Computed values

Au3AgIn4 (space group R3) / PBEsol / formation energy -0.17 eV per atom
trigonal LaMg2Si2 (space group P-3m1) / PBEsol / formation energy -0.32 eV per atom
Ca3ScAu4 (space group P4/mmm), -4.5% biaxial strain in the (001) plane / HSE06 / density of states within about 0.2 eV of the Fermi level 0.458 states/eV per atom
cubic Ru6CoIr (space group Pm-3) / MACE-MPA-0 (machine-learned potential) / formation energy 0.38 eV per atom
monoclinic MgAg2SiSSe3 (space group Cm) / rSCAN / calculated band gap 1.31 eV
tetragonal MgBeZn2Se4 (space group I-42m) / PBEsol / density 4.582 g/cm³ / mean distance to the nearest neighbour 2.330 Å / lattice constant a 5.641 Å / lattice constant c 10.93 Å / mean distance from the Se site to its first shell of neighbours 2.237 Å
rhombohedral Ru3IrGa4 (space group R-3m) / LDA / density of states within about 0.2 eV of the Fermi level 0.718 states/eV per atom
monoclinic Ca2PdRh3Ge2P2 (space group C2) / HSE06 / calculated band gap 0.00 eV
C4H4O2 (space group P-1), at 1 GPa / GLLB-SC (remark: doubtful) / hole mass (harmonic mean over directions) 3.111 m_e
tetragonal BaMgSbH (space group P4/nmm) / r2SCAN / elastic Debye temperature 249.2 K
rhombohedral SiGe4 (space group R-3m), external pressure of 1.5 GPa / evGW0@r2SCAN / calculated band gap 0.77 eV [experiment: Ge0.8Si0.2 (alloy, Fd-3m) at ambient pressure: band gap 0.86 eV (single crystal)]
orthorhombic Al5Sb3Te3 (space group Pmm2), biaxial ε_∥ = +0.5%, (001) plane / r2SCAN / volume 31.3 Å³ per atom